Computed values

* tetragonal Li2SrSiTe4 [I-42m, No. 121], biaxially strained by +2.4% in the (001) plane, cell otherwise fixed: MACE-MPA-0 (machine-learned potential) energy relative to the unstrained structure 7.296 meV atom⁻¹, average of the two in-plane principal stresses (tension taken as positive) 1.504 GPa